* Zn₃Lu [Pnma]: r2SCAN unscreened plasma energy of free electrons 4.18 eV, least unscreened plasma energy over polarisations 3.40 eV, lowest plasmon 13.90 eV, plasmonic quality −ε1/ε2 at 633 nm 0.26, sunlight absorbed by an opaque piece 38 %, daylight through a 10 nm film 22 %
* La₆SeS₅ [C2/m]: r2SCAN+rVV10 colour CIELAB (L*) 63, colour CIELAB (a*) 31, colour CIELAB (b*) 16, colour CIELAB (C*) 35
* C₂₃H₁₂OS₂ [C2]: HSE06 calculated band gap 1.29 eV
* Zr₃HgRb₂O₈ [R3m]: r2SCAN calculated least direct gap 2.88 eV, calculated band gap with spin-orbit coupling 2.77 eV
* Ga₃Ni₂Ba [Cmcm]: r2SCAN nearest neighbours (Ni–Ga) 2.43 Å, nearest neighbours (Ba–Ga) 3.30 Å
* CdLaRbCl₆ [P3̄1c]: r2SCAN+rVV10 electron mass (in the ab plane) 1.2 m_e, electron mass (along c) 5.5 m_e
* BaZn3(CO3)4 [R32]: r2SCAN electrons per atom (filled shells, O 2p) 4.9, band centre from the valence band top (filled shells, O 2p) -3.74 eV
* LaFe2SiC [Cmcm]: r2SCAN states at the Fermi level 0.39 per eV per atom
* C₆H₇N₂NaO₆ [P1̄]: r2SCAN+rVV10 shifted to the HSE06 gap refractive index at 589 nm (at 33° from b) 1.50, refractive index at 589 nm (at 54° from c) 1.74, refractive index at 589 nm (at 7° from a) 1.79
* RhSrTeO₆ [P3̄1c]: r2SCAN mean Bader charge (Sr) 1.72 e, mean Bader charge (Rh) 1.66 e, mean Bader charge (Te) 3.35 e, mean Bader charge (O) -1.12 e
* Zn₈Pt₂Rh [Immm]: r2SCAN volume 14.4 Å³ per atom
* MgNaCsI₄ [P2₁/m]: r2SCAN+rVV10 volume 42.0 Å³ per atom